Calculations on CaLaZnSn (F-43m) with DFT-r2SCAN yield an interband contribution to ε_2 at 0.5 eV of 22, an interband contribution to ε_2 at 0.75 eV of 19, an interband contribution to ε_2 at 1 eV of 20, an interband contribution to ε_2 at 1.25 eV of 23, an interband contribution to ε_2 at 1.5 eV of 17 and an interband contribution to ε_2 at 2 eV of 16.
Calculations on monoclinic Sr-Mg-Pt compound Sr3Mg7Pt4 (C2/m) with DFT-r2SCAN yield an interband contribution to ε_2 at 0.5 eV of 79, an interband contribution to ε_2 at 0.75 eV of 52, an interband contribution to ε_2 at 1 eV of 35, an interband contribution to ε_2 at 1.25 eV of 28, an interband contribution to ε_2 at 1.5 eV of 23 and an interband contribution to ε_2 at 2 eV of 14.